## IrPdSi2 [P21/m], (110) surface, 8.8 Å film
r2SCAN results
density of electronic states g(E) within roughly 0.2 eV on either side of the Fermi level: 0.408 states/eV per atom

## Cu$_2$Sc$_2$Zn (100) surface [P4/mbm], 7.0 Å thin film
mBEEF results
density of electronic states g(E) within roughly 0.2 eV on either side of the Fermi level: 0.837 states/eV per atom

## As$_2$BaIrRu [I$\bar{4}$m2]
r2SCAN+SOC results
density of electronic states g(E) within roughly 0.2 eV on either side of the Fermi level: 0.411 states/eV per atom

## Ag4CuIn [P3m1], (11-20) surface, 4.4 Å film
AM05 results
remark: doubtful
density of electronic states g(E) within roughly 0.2 eV on either side of the Fermi level: 0.324 states/eV per atom

## Hf2VTe6 [C2/m]
PBEsol results
density of electronic states g(E) within roughly 0.2 eV on either side of the Fermi level: 0.603 states/eV per atom
spin polarisation of the electronic states near the Fermi level: 65.08 %
maximum site-projected spin moment: 1.520 Bohr magnetons

## Ti6Bi2P [P-62m]
AM05 results
density of electronic states g(E) within roughly 0.2 eV on either side of the Fermi level: 1.011 states/eV per atom

## Co$_4$NiRu [Amm2]
HSE06 results
density of electronic states g(E) within roughly 0.2 eV on either side of the Fermi level: 0.331 states/eV per atom
spin polarisation of the electronic states near the Fermi level: -15.96 %
maximum site-projected spin moment: 2.159 Bohr magnetons

## AlFe$_2$Mo (110) surface [Fm$\bar{3}$m], 4.1 Å thin film
LDA results
remark: not the ground state; doubtful
density of electronic states g(E) within roughly 0.2 eV on either side of the Fermi level: 1.336 states/eV per atom

## BaSi2 [P6/mmm], (10-11) surface, 8.7 Å film
r2SCAN+SOC results
density of electronic states g(E) within roughly 0.2 eV on either side of the Fermi level: 0.373 states/eV per atom

## AgPdSr$_2$ (110) surface [P4/mmm], 10.6 Å thin film
PBEsol results
remark: doubtful
density of electronic states g(E) within roughly 0.2 eV on either side of the Fermi level: 0.539 states/eV per atom

## CaCuMg [P4/nmm]
PBEsol results
density of electronic states g(E) within roughly 0.2 eV on either side of the Fermi level: 0.613 states/eV per atom

## CaGaNi$_2$ (10$\bar{1}$0) surface [P6$_3$/mmc], 7.1 Å thin film
PBEsol results
density of electronic states g(E) within roughly 0.2 eV on either side of the Fermi level: 0.571 states/eV per atom

## AsCaIn [P4/nmm]
HSE06 results
density of electronic states g(E) within roughly 0.2 eV on either side of the Fermi level: 0.233 states/eV per atom

## iridium monoboride (IrB), (100) thin film, approx. thickness 8 Å, Pt instead of the outermost Ir
HSE03 results
density of electronic states g(E) within roughly 0.2 eV on either side of the Fermi level: 0.239 states/eV per atom

## RhAl4Ge [I41/amd], (110) surface, 8.4 Å film
SCAN+rVV10 results
density of electronic states g(E) within roughly 0.2 eV on either side of the Fermi level: 0.292 states/eV per atom

## MoNTa (11$\bar{2}$0) surface [R3m], 4.4 Å thin film
r2SCAN+SOC results
density of electronic states g(E) within roughly 0.2 eV on either side of the Fermi level: 0.450 states/eV per atom

## AgIn4 [I4/m]
WC results
density of electronic states g(E) within roughly 0.2 eV on either side of the Fermi level: 0.449 states/eV per atom

## InPtRhSc (100) surface [I$\bar{4}$m2], 12.8 Å thin film
mBEEF results
density of electronic states g(E) within roughly 0.2 eV on either side of the Fermi level: 0.424 states/eV per atom

## Co$_6$Pd (11$\bar{2}$0) surface [R$\bar{3}$m], 3.8 Å thin film
PBEsol results
density of electronic states g(E) within roughly 0.2 eV on either side of the Fermi level: 1.387 states/eV per atom
spin polarisation of the electronic states near the Fermi level: -76.02 %
maximum site-projected spin moment: 1.983 Bohr magnetons

## PtPdNi2 [R-3m], (11-20) surface, 8.0 Å film
PBEsol results
density of electronic states g(E) within roughly 0.2 eV on either side of the Fermi level: 1.636 states/eV per atom
spin polarisation of the electronic states near the Fermi level: -66.27 %
maximum site-projected spin moment: 0.926 Bohr magnetons

## As$_2$Co$_2$La (101) surface [I4/mmm], 7.5 Å thin film
WC results
density of electronic states g(E) within roughly 0.2 eV on either side of the Fermi level: 0.758 states/eV per atom
maximum site-projected spin moment: 0.006 Bohr magnetons

## AsHf (001) surface [Cmcm], 17.5 Å thin film
HSE06 results
density of electronic states g(E) within roughly 0.2 eV on either side of the Fermi level: 0.232 states/eV per atom

## CoNi$_2$Si$_4$V$_2$ (100) surface [I4mm], 3.8 Å thin film
PBEsol results
density of electronic states g(E) within roughly 0.2 eV on either side of the Fermi level: 0.758 states/eV per atom

## BiCHf$_2$ (11$\bar{2}$0) surface [P6$_3$/mmc], 6.8 Å thin film
r2SCAN+SOC results
remark: doubtful
density of electronic states g(E) within roughly 0.2 eV on either side of the Fermi level: 0.521 states/eV per atom

## WIr2Ga [P4/mmm], (110) surface, 6.0 Å film
r2SCAN+SOC results
density of electronic states g(E) within roughly 0.2 eV on either side of the Fermi level: 0.706 states/eV per atom

## CuRh$_5$ [P4/mmm]
r2SCAN+SOC results
density of electronic states g(E) within roughly 0.2 eV on either side of the Fermi level: 1.272 states/eV per atom

## In$_6$Mg$_5$Sr (010) surface [Cmmm], 7.1 Å thin film
PBEsol results
density of electronic states g(E) within roughly 0.2 eV on either side of the Fermi level: 0.552 states/eV per atom

## Bi$_2$RhY (100) surface [P4/nmm], 4.5 Å thin film
BEEF-vdW results
density of electronic states g(E) within roughly 0.2 eV on either side of the Fermi level: 0.343 states/eV per atom

## TiZn$_6$ (0001) surface [R$\bar{3}$m], 6.9 Å thin film
r2SCAN results
density of electronic states g(E) within roughly 0.2 eV on either side of the Fermi level: 0.577 states/eV per atom

## SrCuPtGe2 [I-4m2], (100) surface, 8.6 Å film
HSE06 results
density of electronic states g(E) within roughly 0.2 eV on either side of the Fermi level: 0.350 states/eV per atom

## Mg$_3$SnZn$_2$ [P4/mmm]
LDA results
density of electronic states g(E) within roughly 0.2 eV on either side of the Fermi level: 0.380 states/eV per atom

## La$_4$OZn$_2$ (001) surface [I4/mmm], 21.8 Å thin film
HSE06 results
density of electronic states g(E) within roughly 0.2 eV on either side of the Fermi level: 0.522 states/eV per atom